reaction Ru(dmbd)(CO)3* → Ru(dmbd)(CO)2* + CO* on Ru(10-15) precovered with 11.8 H per nm², 1.69 nm² cell, dmbd: 2,3-dimethylbutadiene by harmonic transition-state theory on RPBE//rev-vdW-DF2 (remark: may be too fast, as any rise to the separated fragments isn't counted) => log10 γ (reaction probability per gas-phase collision with the surface, no blocking by the layer, 300 °C) -13.5